When a Ga atom (bonded to 4 O at 1.83 to 1.90 Å) in low-density a-InGaZnO$_{4}$ (ρ = 5.24 g/cm³) (defect-free, quenched sample 1) is calculated with LAK on r2SCAN geometries (remark: such values missed their lab check; a learned potential made the glass), the ⁷¹Ga NMR quadrupolar coupling parameter C_Q is 14.1 MHz.
When a Ga atom (bonded to 6 O at 1.82 to 2.32 Å) in amorphous Ga$_{2}$O$_{3}$ (a-Ga$_{2}$O$_{3}$) (defect-free, quenched sample 1) is calculated with r2SCAN with semicore states (remark: such values missed their lab check; a learned potential made the glass), the ⁷¹Ga NMR quadrupolar coupling parameter C_Q is -25.6 MHz.
We ran r2SCAN with semicore states on a Ga atom (bonded to 4 O at 1.81 to 1.85 Å) in In-Ga-Zn oxide (amorphous, 1:4:1 metal atomic ratio) (defect-free, quenched sample 2) (remark: such values missed their lab check; a learned potential made the glass) and found that its ⁷¹Ga NMR quadrupolar coupling parameter C_Q is 16.1 MHz.
When a Ga atom (with a share of the trapped electrons; neighbours O at 1.79, 1.85, 1.87 and 1.93 Å; nearest metal In at 3.05 Å; 2.28 Å from the defect) at an O vacancy (charge 0; the missing O was bonded to 2 In, 1 Ga and 1 Zn; nearest metals Zn at 1.8 Å, In at 1.8 Å, Ga at 2.3 Å, In at 2.6 Å and Zn at 3.3 Å) in In-Ga-Zn oxide (amorphous, 1:3:6 metal atomic ratio) is calculated with LAK on r2SCAN geometries (remark: such values missed their lab check; a learned potential made the glass; it may ionize in a larger cell), the ⁷¹Ga NMR quadrupolar coupling parameter C_Q is 31.8 MHz and the asymmetry parameter of the nuclear quadrupole interaction is 0.44.
When a Ga atom (neighbours O at 1.85, 1.88 and 1.89 Å; H at 1.58 Å; nearest metal Zn at 2.91 Å; 1.58 Å from the defect) at interstitial H (charge -1; as H on metal; nearest metals Ga at 1.6 Å, Ga at 2.5 Å, Zn at 2.8 Å, Zn at 2.9 Å and Zn at 3.4 Å) in In-Ga-Zn oxide (amorphous, 1:3:2 metal atomic ratio) is calculated with LAK on r2SCAN geometries (remark: such values missed their lab check; a learned potential made the glass; usually not the lowest form at this charge; includes a lasting rearrangement of the glass), the ⁷¹Ga NMR quadrupolar coupling parameter C_Q is -16.4 MHz and the asymmetry parameter of the nuclear quadrupole interaction is 0.89.
We ran r2SCAN on a Ga atom (with a share of the trapped electrons; neighbours O at 1.89, 1.93 and 1.98 Å; nearest metal Ga at 2.59 Å; 1.46 Å from the defect) at an O vacancy (charge 0; the missing O was bonded to 1 In and 2 Ga; nearest metals Ga at 1.5 Å, Ga at 1.5 Å, In at 2.3 Å, Ga at 2.7 Å and Ga at 3.5 Å) in In-Ga-Zn oxide (amorphous, 2:3:1 metal atomic ratio) (remark: such values missed their lab check; a learned potential made the glass) and found that its ⁷¹Ga NMR quadrupolar coupling parameter C_Q is -20.3 MHz and its asymmetry parameter of the nuclear quadrupole interaction is 0.41.
When a Ga atom (bonded to 4 O; 3.60 Å from the defect) at interstitial H (charge -1; as H on metal; nearest metals Zn at 1.6 Å, In at 2.2 Å, Ga at 2.2 Å, Ga at 3.3 Å and Zn at 3.6 Å) in amorphous In-Ga-Zn oxide (In:Ga:Zn = 1:2:1) is calculated with LAK on r2SCAN geometries (remark: such values missed their lab check; a learned potential made the glass; usually not the lowest form at this charge; includes a lasting rearrangement of the glass), the ⁷¹Ga NMR quadrupolar coupling parameter C_Q is -17.9 MHz.
When a Ga atom (bonded to 6 O; 3.96 Å from the defect) at an O vacancy (charge 0; the missing O was bonded to 1 In and 2 Ga; nearest metals Ga at 1.2 Å, In at 1.9 Å, Ga at 2.1 Å, Ga at 3.3 Å and Zn at 3.4 Å) in In-Ga-Zn oxide (amorphous, 2:1:2 metal atomic ratio) is calculated with LAK on r2SCAN geometries (remark: such values missed their lab check; a learned potential made the glass; it may ionize in a larger cell), the ⁷¹Ga NMR quadrupolar coupling parameter C_Q is 12.4 MHz.
We ran r2SCAN on a Ga atom (bonded to 4 O; 3.90 Å from the defect) at interstitial H (charge -1; as H on metal; nearest metals Ga at 1.7 Å, Zn at 1.8 Å, Zn at 2.7 Å, Ga at 3.0 Å and Ga at 3.1 Å) in In-Ga-Zn oxide (amorphous, 2:2:1 metal atomic ratio) (remark: such values missed their lab check; a learned potential made the glass; usually not the lowest form at this charge) and found that its ⁷¹Ga NMR quadrupolar coupling parameter C_Q is 30.3 MHz and its asymmetry parameter of the nuclear quadrupole interaction is 0.73.
When a Ga atom (bonded to 4 O at 1.78 to 1.88 Å) in amorphous In-Ga oxide (In:Ga = 3:1) (defect-free, quenched sample 4) is calculated with LAK on r2SCAN geometries (remark: such values missed their lab check; a learned potential made the glass), the ⁷¹Ga NMR quadrupolar coupling parameter C_Q is 28.0 MHz.
We ran LAK on r2SCAN geometries on a Ga atom (with a share of the trapped electrons; neighbours O at 1.86, 1.88 and 1.93 Å; nearest metal Ga at 2.45 Å; 1.53 Å from the defect) at an O vacancy (charge 0; the missing O was bonded to 3 Ga; nearest metals Ga at 1.5 Å, Ga at 1.9 Å, Ga at 2.5 Å, Ga at 3.1 Å and Ga at 3.5 Å) in gallium zinc oxide (amorphous, 5 Ga per 1 Zn) (remark: such values missed their lab check; a learned potential made the glass; the sign means little, as η is near 1) and found that its ⁷¹Ga NMR quadrupolar coupling parameter C_Q is 17.7 MHz and its asymmetry parameter of the nuclear quadrupole interaction is 0.97.
We ran r2SCAN with semicore states on a Ga atom (bonded to 5 O at 1.84 to 2.06 Å) in In-Ga-Zn oxide (amorphous, 5:1:3 metal atomic ratio) (defect-free, quenched sample 3) (remark: such values missed their lab check; a learned potential made the glass) and found that its ⁷¹Ga NMR quadrupolar coupling parameter C_Q is -15.8 MHz.
We ran r2SCAN on a Ga atom (bonded to 4 O; 3.14 Å from the defect) at an O vacancy holding one H (charge +1; as H on metal; the missing O was bonded to 2 In and 2 Zn; nearest metals Zn at 1.8 Å, In at 2.2 Å, Zn at 2.6 Å, In at 3.1 Å and Ga at 3.1 Å) in In-Ga-Zn oxide (amorphous, 3:1:1 metal atomic ratio) (remark: such values missed their lab check; a learned potential made the glass) and found that its ⁷¹Ga NMR quadrupolar coupling parameter C_Q is 8.8 MHz and its asymmetry parameter of the nuclear quadrupole interaction is 0.35.
When a Ga atom (bonded to 4 O; 2.80 Å from the defect) at an O vacancy holding two H (charge +2; as one H on metal and a hydroxyl; the missing O was bonded to 2 In and 2 Zn; nearest metals Zn at 1.9 Å, In at 2.2 Å, In at 2.2 Å, Zn at 2.6 Å and Zn at 3.5 Å) in In-Ga-Zn oxide (amorphous, 2:1:1 metal atomic ratio) is calculated with r2SCAN (remark: such values missed their lab check; a learned potential made the glass), the ⁷¹Ga NMR quadrupolar coupling parameter C_Q is -20.5 MHz and the asymmetry parameter of the nuclear quadrupole interaction is 0.39.
We ran HSE06 on r2SCAN geometries on a Ga atom (neighbours O at 1.84, 1.88 and 1.89 Å; H at 1.64 Å; nearest metal Zn at 3.08 Å; 1.64 Å from the defect) at an O vacancy holding one H (charge +1; as H on metal; the missing O was bonded to 1 In, 1 Ga and 1 Zn; nearest metals Ga at 1.8 Å, Zn at 2.0 Å, In at 2.5 Å, Zn at 3.3 Å and In at 3.8 Å) in amorphous In-Ga-Zn oxide (In:Ga:Zn = 5:1:6) (remark: such values missed their lab check; a learned potential made the glass; the sign means little, as η is near 1) and found that its ⁷¹Ga NMR quadrupolar coupling parameter C_Q is -17.5 MHz and its asymmetry parameter of the nuclear quadrupole interaction is 0.94.
When a Ga atom (bonded to 5 O at 1.86 to 2.20 Å) in In-Ga-Zn oxide (amorphous, 4:1:1 metal atomic ratio) (defect-free, quenched sample 1) is calculated with r2SCAN (remark: such values missed their lab check; a learned potential made the glass), the ⁷¹Ga NMR quadrupolar coupling parameter C_Q is 23.0 MHz and the asymmetry parameter of the nuclear quadrupole interaction is 0.56.